DFT results

Q: What does PBEsol on HSE06 geometries give for the (Si_N–V_N) defect complex in β-trisilicon tetranitride (charge -3, spin 1/2, on the N site with 3 Si at a mean 1.74 Å and the N site with 3 Si at a mean 1.74 Å, about C1 symmetry, nucleus: Si with 2 N at 1.79 to 1.83 Å and 2 Si at 2.18 to 2.34 Å, 2.34 Å from the atom with the most spin)?
A: The ∫(ρ↑ − ρ↓) dV over the atom's Voronoi cell is 0.165 electrons.

Q: What does HSE06 give for the (Zn_Si–Fe_i) defect complex in c-elemental silicon (charge -1, spin 3/2, about C3v symmetry, nucleus: Si with 4 Si at 2.34 to 2.37 Å, 4.44 Å from the atom with the most spin, mean of 6 alike)?
A: The ∫(ρ↑ − ρ↓) dV over the atom's Voronoi cell is 0.006 electrons, the local s-channel spin population (PAW-sphere projection) is 0.001 electrons and the p-projected spin magnetization within the atom's PAW sphere is 0.001 electrons.

Task: estimate the PBEsol on HSE06 geometries result for B on Si's site next to Ge on Si's site in α-quartz SiO2 (P3221) (charge 0, spin 1/2, about C1 symmetry, nucleus: Si with 4 O at 1.61 to 1.62 Å, 3.33 Å from the atom with the most spin).
Answer: ∫(ρ↑ − ρ↓) dV over the atom's Voronoi cell 0.000 electrons

Task: estimate the PBEsol on HSE06 geometries result for the (Cl_C–V_Si) defect complex in 4H-carborundum (No. 186) (4H polytype, charge +1, spin 1, on the hexagonal site of Si and the quasi-cubic site of C, about Cs symmetry, nucleus: Si with 4 C at 1.83 to 1.91 Å, 3.18 Å from the atom with the most spin, mean of 2 alike).
Answer: ∫(ρ↑ − ρ↓) dV over the atom's Voronoi cell 0.009 electrons

Q: What does r2SCAN on HSE06 geometries give for the (F_i–H_i) defect complex in monoclinic hafnium(IV) oxide (No. 14) (charge +1, spin 1/2, about C1 symmetry, nucleus: Hf with 7 O at 2.04 to 2.24 Å, 4.25 Å from the atom with the most spin)?
A: The ∫(ρ↑ − ρ↓) dV over the atom's Voronoi cell is 0.006 electrons.